orthorhombic Mn2C (Pbcn, No. 60) (double counting: fixed, bands: r2scan, kelvin: 600) was studied in r2SCAN+DMFT at 600 K with a fixed double counting, where its DMFT magnetic-ion character of the band-edge states (lesser of the two edge values, 0 if there is no gap or a broad band defines it) equals 0.00 %.

Within PBEsol+DMFT at 600 K with a fixed double counting, monoclinic FeCoRu2As8 (P2/m, No. 10) (double counting: fixed, bands: pbesol, kelvin: 600) is found to have a DMFT magnetic-ion character of the band-edge states (lesser of the two edge values, 0 if there is no gap or a broad band defines it) of 0.00 %.

Within PBEsol+DMFT at 600 K with U = 4.5 eV and a fixed double counting, tetragonal V9InSn2 (P4_2/mmc, No. 131) (u: 4.5, double counting: fixed, bands: pbesol, kelvin: 600) is found to have a DMFT magnetic-ion character of the band-edge states (lesser of the two edge values, 0 if there is no gap or a broad band defines it) of 0.00 %.

hexagonal TiNb3S6 (P6_322, No. 182) (double counting: fixed, bands: pbesol, kelvin: 600) was studied in PBEsol+DMFT at 600 K with a fixed double counting, where its DMFT magnetic-ion character of the band-edge states (lesser of the two edge values, 0 if there is no gap or a broad band defines it) equals 0.00 %.

Within PBEsol+DMFT at 600 K with a fixed double counting, orthorhombic TcMn2C (Pnma, No. 62) (double counting: fixed, bands: pbesol, kelvin: 600) is found to have a DMFT magnetic-ion character of the band-edge states (lesser of the two edge values, 0 if there is no gap or a broad band defines it) of 0.00 %.

cubic Co3Ni (Pm-3n, No. 223) (double counting: fixed, bands: r2scan, kelvin: 600) was studied in r2SCAN+DMFT at 600 K with a fixed double counting, where its DMFT magnetic-ion character of the band-edge states (lesser of the two edge values, 0 if there is no gap or a broad band defines it) equals 0.00 % and its average long-lived magnetic moment of the Co atoms from DMFT equals 0.90 Bohr magnetons.

Within PBEsol+DMFT at 600 K with a fixed double counting, orthorhombic Ti3NbC4 (Cmmm, No. 65) is found to have a DMFT magnetic-ion character of the band-edge states (lesser of the two edge values, 0 if there is no gap or a broad band defines it) of 0.00 %.

trigonal MnSi2B2O8 (P-31c, No. 163) was studied in PBEsol+DMFT at 600 K, where its DMFT magnetic-ion character of the band-edge states (lesser of the two edge values, 0 if there is no gap or a broad band defines it) equals 68 %.

Within PBEsol+DMFT at 600 K with a fixed double counting, cubic Co2ZnAl (Fm-3m, No. 225) (double counting: fixed, kelvin: 600) is found to have a DMFT magnetic-ion character of the band-edge states (lesser of the two edge values, 0 if there is no gap or a broad band defines it) of 0.00 %.

Within r2SCAN+DMFT at 600 K with a fixed double counting, L12 Fe3Pd (Pm-3m) (double counting: fixed, bands: r2scan, kelvin: 600) is found to have a DMFT magnetic-ion character of the band-edge states (lesser of the two edge values, 0 if there is no gap or a broad band defines it) of 0.00 % and an average long-lived magnetic moment of the Fe atoms from DMFT of 2.09 Bohr magnetons.

Within r2SCAN+DMFT at 600 K with a fixed double counting, trigonal Li2Mg3VMo6N12 (P-31m, No. 162) (double counting: fixed, bands: r2scan, kelvin: 600) is found to have a DMFT magnetic-ion character of the band-edge states (lesser of the two edge values, 0 if there is no gap or a broad band defines it) of 0.00 %.

Within r2SCAN+DMFT at 600 K with a fixed double counting, cubic CsCrN2 (Fd-3m, No. 227) (double counting: fixed, bands: r2scan, kelvin: 600) is found to have a DMFT magnetic-ion character of the band-edge states (lesser of the two edge values, 0 if there is no gap or a broad band defines it) of 0.00 %.

orthorhombic cobalt ditelluride (Pbca, No. 61) (double counting: fixed, bands: r2scan, kelvin: 600) was studied in r2SCAN+DMFT at 600 K with a fixed double counting, where its DMFT magnetic-ion character of the band-edge states (lesser of the two edge values, 0 if there is no gap or a broad band defines it) equals 0.00 %.

Within r2SCAN+DMFT at 600 K with a fixed double counting, anti-PbO-type cobaltous sulfide (double counting: fixed, bands: r2scan, kelvin: 600) is found to have a DMFT magnetic-ion character of the band-edge states (lesser of the two edge values, 0 if there is no gap or a broad band defines it) of 0.00 %.

Within r2SCAN+DMFT at 600 K with a fixed double counting, cubic FeRhPd6 (Fm-3m, No. 225) (double counting: fixed, bands: r2scan, kelvin: 600) is found to have a DMFT magnetic-ion character of the band-edge states (lesser of the two edge values, 0 if there is no gap or a broad band defines it) of 0.00 % and an average long-lived magnetic moment of the Fe atoms from DMFT of 3.14 Bohr magnetons.

Within PBEsol+DMFT at 600 K with U = 6.6 eV, J = 0.76 eV and a fixed double counting, orthorhombic CrFe3B3 (Pnma, No. 62) (u: 6.6, j: 0.76, double counting: fixed, bands: pbesol, kelvin: 600) is found to have a DMFT magnetic-ion character of the band-edge states (lesser of the two edge values, 0 if there is no gap or a broad band defines it) of 0.00 %.